HSE06 (CP2K, on relaxed structures, mesh: 1) predicts that Si hopping along O-Si⁴⁺-O at a Si(001)/SiO2 interface, model A (around 28: Si-O-Si 148° and 148°) at +0.7% strain has an energy change in the hop of -0.321 eV and a migration barrier of 1.72 eV.

r2SCAN (VASP, relaxed, arrangements: 3, test path: True) predicts that the Li jump along Si(0)-Si(2+)-O in model A of the SiO2/Si(001) interface (entry 10, Si-Si bond length 2.37 Å, Si-O-Si bond angle 138°) at an applied strain of +6.0% has an energy change in the hop of -0.577 eV and a migration barrier of 0.149 eV.